First-principles data

HSE06 gives a S-on-O substitution (S_O) (site 1 of 3) in CdZn2O3 (cadmium zinc oxide) (Cc, No. 9) (on 1 of 18 sublattice sites) a calculated widest gap near the Fermi level of 1.657 eV and a calculated gap between filled and empty levels of 1.657 eV.
PBEsol gives intermetallic Sc2PdAg(110) surface (Fm-3m, No. 225) (thickness t = 7.0 Å) a surface energy of 1.28 J/m².
rMS-RPBEl gives intermetallic CaCu4Zn4(100) surface (I4/m, No. 87) (thickness t = 8.2 Å) a calculated band gap of 0.00 eV.
GW (G₀W₀@PBEsol) predicts that Ge4O9Pb (C2, No. 5) has a calculated widest gap near the Fermi level of 5.218 eV and a calculated gap between filled and empty levels of 5.218 eV.
LDA predicts that L21 Fe2GaTi has a density of states within about 0.2 eV of the Fermi level of 0.929 states/eV per atom, a mean Fermi velocity of 2.027 10⁵ m/s, a spin polarisation near the Fermi level of -68.00 % and a largest spin moment on one atom of 0.517 μB.
r2SCAN gives a Sb-on-Hg substitution (Sb_Hg) in CdHgTe2 (cadmium mercury telluride) (P3m1, No. 156) (on 1 of 9 sublattice sites) a lattice constant a of 4.662 Å, a lattice constant c of 7.658 Å, a mean distance from the doped site to its 4 nearest neighbours of 3.041 Å and a change in volume per atom of 1.802 %.
HSE06 gives a 2D form of In6S2Se3Te a calculated widest gap near the Fermi level of 2.269 eV and a calculated gap between filled and empty levels of 2.269 eV.
optB88-vdW gives a neutral O vacancy (V_O) (site 5 of 10) in NbO5Se (P1, No. 1) (28-atom host supercell, chemical potentials taken from the elemental phases) (remark: doubtful: it includes the strain energy of another functional's geometry) a formation energy of 0.35 eV.
rVV10 gives a 2D form of F8MgO2V2 (C2/m, No. 12) (layer number N = 1) a calculated smallest direct gap of 3.266 eV.
r2SCAN gives La2P2RhRu3Si2 (C2, No. 5) a volume of 17.4 Å³ per atom.
HISS predicts that Cd5Se3Te2(100) surface (I-4m2, No. 119) (thickness t = 4.4 Å) has an ionization potential of 6.22 eV.
LDA gives a neutral W antisite on the Ta site (W_Ta) (site 1 of 2) in Ta2NbWS8 (tantalum niobium tungsten sulfide) (Pmm2, No. 25) (simulation box of 24 atoms) a density of states within about 0.4 eV of the Fermi level of 0.527 states/eV per atom.